Calculated properties

- 4H-CSi, germanium–vacancy complex ($\mathrm{Ge_{Si}}$–$\mathrm{v_{Si}}$), Si(h)–Si(h) pair, M = 3 μB (q = -1), M = 2 μB (q = -2), metastable at q = -2: r²SCAN (remark: the spin is unsure; the pair isn't bound at some charges; from an extrapolated curve; such barriers missed their lab check, and real ones can be far lower) classical electron capture barrier at charge -1 from the configuration coordinate diagram 0.07 eV